Calculated properties

We ran rev-vdW-DF2 on the band of the antisymmetric deformation of CH3 bonded to Si (6 modes per cell) at the reacting site before the step Cl* + SiMe3* → SiMe3Cl (earlier: SiMe3Cl dissociates at its bond to Cl) on clean Ir(111) (1.0 nm² per periodic cell) (remark: not checked against measurements) and found that its per-cell infrared absorption intensity for light polarized normal to the surface is 2.2 km/mol.
When the transition state of the gas-phase oxidative addition Rh(acac) + HF → RhH(acac)F (singlet path; acac: acetylacetonate) is calculated with ωB97X-D3(BJ), the interatomic distance R(F-H) of the cleaving bond is 1.32 Å, the Mayer bond order of the breaking F–H bond is 0.34, the forming Rh–F bond length is 2.05 Å, the Rh–F Mayer bond order (forming bond) is 0.42, the forming Rh–H bond length is 1.56 Å and the Rh–H Mayer bond order (forming bond) is 0.65.
We ran G0W0@ωB97X-D3(BJ)//ωB97X-D3(BJ) on gaseous WS2 (name: tungsten disulfide) (remark: not checked against measurements; a ground state's spin is unsure) and found that its binding energy of occupied level 1, counted from the highest, with levels of like energy grouped is 8.2 eV, its binding energy of occupied level 2, counted from the highest, with levels of like energy grouped is 9.3 eV, its binding energy of occupied level 3, counted from the highest, with levels of like energy grouped is 9.5 eV, its binding energy of occupied level 4, counted from the highest, with levels of like energy grouped is 10.2 eV, its binding energy of occupied level 5, counted from the highest, with levels of like energy grouped is 10.7 eV and its binding energy of occupied level 6, counted from the highest, with levels of like energy grouped is 10.8 eV.
When the band of the Hf-O stretch of O bonded to Hf and two Zr (mixed with the skeletal bend at Zr bonded to seven O; one mode per cell) at the reacting site before the step HfCl3* → HfCl2* + Cl* (earlier: HfCl4 dissociates at its bond to Cl) on clean monoclinic ZrO2(-111) surface (1.3 nm² per periodic cell) is calculated with rev-vdW-DF2, the average length of the bonds undergoing the stretching vibration is 1.980 Å.
We ran RPBE on diffusion of In along the (10-11)[1-210] symmetric tilt GB in hcp Ru (remark: the same calculation in r2SCAN missed its lab check) and found that its energy of substitutional In relative to the lowest-energy In configuration there is 0.00 eV and its relative energy of the substitutional In–vacancy pair on Ru sites, referenced to the most stable In state there is 1.20 eV.
We ran DFT (PBEsol) on a step kink (step edge ∥ [-111]) on the (211) surface of cubic W (Im-3m, no. 229) (unreconstructed kinked (15 7 10) surface with 11.7 Å terraces and a kink every 8.2 Å, mean over W sites with CN = 12 (r_cut = 3.28 Å)) and found that its atomic shift from the bulk-truncated position perpendicular to the vicinal plane (positive toward the vacuum) is 0.03 Å, its average relative bond-length change Δd/d_bulk is -0.8 % and its mean energy of the filled d states (EF set to zero) is -2.69 eV.
We ran r2SCAN meta-GGA on interstitial Co in α-Al2O3 (R-3c) (charge -1) (remark: such values missed their lab check) and found that its initial-state O 1s core-level binding energy shift relative to the pristine crystal for an atom 2.9 Å from the defect center is -0.46 eV.
We ran RPBE on rescaled r2SCAN geometries on a C_i center in cubic Mo3Si (Pm-3n, no. 223) (p(CH4) = p(H2) = 1 bar, assuming no compound formation) (remark: not checked against measurements) and found that its log10 of the carbon solubility (atoms per host atom) at 100 °C is -53.7, its log10 of the carbon solubility (atoms per host atom) at 400 °C is -27.1 and its log10 of the carbon solubility (atoms per host atom) at 800 °C is -14.6.
When the reaction N-H* + Ni(acac)2 → N-Ni(acac)* + Hacac (first ligand exchange) on β-Si3N4(0001) with 6.0 NH2 and 6.0 NH per nm² (1.50 nm² cell) is calculated with ωB97M-V//r2SCAN+rVV10 (remark: r2SCAN+rVV10 missed its lab check on barriers; a spin crossing wasn't calculated; the path ends above the lowest product, and the step's own rise may be far lower), the overall activation energy, largest rise from any state to a later one, with desorption included is 2.41 eV.
We ran r2SCAN meta-GGA on an O atom (bonded to 2 In and 2 Ga; 2.31 Å from the defect) at interstitial H (charge +1; as a hydroxyl; nearest metals Ga at 2.5 Å, In at 2.6 Å, Ga at 2.6 Å, In at 2.6 Å and Ga at 2.7 Å) in non-crystalline In-Ga oxide of metal composition In:Ga = 1:5 (remark: such values missed their lab check; a learned potential made the glass) and found that its C_Q(¹⁷O) is 2.64 MHz and its quadrupolar asymmetry is 0.71.
We ran HSE06//r2SCAN+rVV10 on a single Ir adatom on monolayer 1T-ZrS2 (remark: the same calculation in r2SCAN+rVV10 missed its lab check on barriers) and found that its adatom migration barrier for hopping in the most favourable direction is 0.552 eV.
When gaseous Co(EtCp)F (name: (ethylcyclopentadienyl)fluorocobalt) is calculated with G0W0@ωB97X-D3(BJ)//ωB97X-D3(BJ) (remark: not checked against measurements), the binding energy of occupied level 31, counted from the highest, with levels of like energy grouped is 15.6 eV, the binding energy of occupied level 32, counted from the highest, with levels of like energy grouped is 17.2 eV, the binding energy of occupied level 33, counted from the highest, with levels of like energy grouped is 18.1 eV, the binding energy of occupied level 34, counted from the highest, with levels of like energy grouped is 18.5 eV, the binding energy of occupied level 35, counted from the highest, with levels of like energy grouped is 20.7 eV and the binding energy of occupied level 36, counted from the highest, with levels of like energy grouped is 22.8 eV.